| compound | functional | remark | single-path hop rate of a step-attached adatom along the step foot at 25 °C [s⁻¹] | single-path hop rate of a step-attached adatom along the step foot at 100 °C [s⁻¹] | single-path hop rate of a step-attached adatom along the step foot at 250 °C [s⁻¹] | single-path hop rate of a step-attached adatom along the step foot at 400 °C [s⁻¹] |
|---|---|---|---|---|---|---|
| single Ti adatom at a close-packed step of Ir(100) | transition-state theory on RPBE with r2SCAN+rVV10's prefactor | the same calculation in r2SCAN+rVV10 missed its lab check on barriers | 1.6 | 530 | 400000 | 1.6e+07 |